DFT results

regular Si atom (as a self-trapping site) near the interface of SiO2 on Si3N4, 0.8 Å from interface 2 in a-SiO₂, coordinated by 1 N and 3 O by HISS (remark: one site in one model; one charge is only metastable; the same calculation in HSE06 missed its lab check) => transition level above valence band of amorphous Si3N4 (0/-1) 5.31 eV